Simulation summary

1. Sc2InAlN4 in P4/mmm, (110) slab, 11.1 Å film: DFT-r2SCAN EA 3.2 eV
2. Ag2CdSiS3Te in Cm, (010) slab, 3.9 Å film: DFT-HSE06 EA 3.4 eV